formula & space group & theory & result \\
\hline
Sb3NS3 & P63/m & r2SCAN+rVV10 shifted to the HSE06 gap & real part of the refractive index at 589 nm with the electric field perpendicular to c 3.16; refractive index n in the crystallographic c direction at λ = 589 nm 2.35 \\
Ba2AlSiP & P21/m & r2SCAN+rVV10 & energy above the hull (EAH) 80 meV/atom; energy of cohesion 4.08 eV per atom; crystallographic density D$_{x}$ 3.73 g/cc \\
CaPd$_{5}$Au$_{7}$ & #44 & r²SCAN & formation enthalpy -0.25 eV per atom \\
MgCd$_{2}$RuO$_{6}$ & #14 & r²SCAN & magnetic moment 0.20 μB/atom \\
SrFeB & #129 & r2SCAN+rVV10 & reflectivity for light of wavelength 450 nm 30 %; reflectivity for light of wavelength 550 nm 33 %; reflectivity for light of wavelength 633 nm 36 %; reflectivity for light of wavelength 650 nm 36 % \\
Ca$_{2}$YBiO$_{6}$ & #146 & r2SCAN shifted to the HSE06 gap & real part of the refractive index at 589 nm with the electric field perpendicular to c 2.05; refractive index n in the crystallographic c direction at λ = 589 nm 2.02 \\
CoTeSe2 & P21/m & r2SCAN+rVV10 & plasma energy ħω_p 2.45 eV; Fermi-surface rms average of v$_{F}$ 3.26 ×10⁵ m/s; resistivity–mean free path product (ρλ) 28.2 ×10⁻¹⁶ Ω m²; smallest principal plasma frequency 1.47 eV; maximum plasma energy ħω_p 3.63 eV; best-axis ρλ 13.6 ×10⁻¹⁶ Ω m² \\
NiIr & #12 & r²SCAN & d ln μ/d ln V of the magnetic moment μ 4.59; modulus of hydrostatic compression 270 GPa \\
Cs$_{2}$CeBr$_{2}$Cl$_{4}$ & #139 & r2SCAN+rVV10 & calculated E$_{gap}$ 1.62 eV \\
Pt$_{7}$CuBi$_{2}$Sb$_{2}$ & #139 & r²SCAN & L* 83; a* value 2; b* (CIELAB color) 4; CIELAB chroma 5 \\
Na$_{3}$Sr$_{2}$PaS$_{6}$ & #12 & r2SCAN+rVV10 shifted to the HSE06 gap & RI at 589 nm (close to the ab-plane normal) 2.18; refractive index n$_{b}$ at 589 nm 2.24; index of refraction at 3° to the a-axis for a wavelength of 589 nm 2.24 \\
VIr2Pt & P4/mmm & r²SCAN & average partial charge on vanadium by Bader partitioning 1.40 e; average partial charge on iridium by Bader partitioning -0.42 e; average partial charge on platinum by Bader partitioning -0.56 e \\